First-principles data

When a substitutional Br impurity at a lattice site 2.1 Å beneath the (111) surface of Cu is calculated with r2SCAN+rVV10 on rescaled rev-vdW-DF2 geometries (remark: the same calculation in rev-vdW-DF2 missed its lab check on pure metals), the substitution energy ΔE_sub (Br source: HBr gas minus 0.5 H2, Cu sink: solid Cu) is 2.45 eV and the segregation energy ΔE_seg referenced to a like site 4.1 Å beneath the surface (negative values favour this site) is -0.15 eV.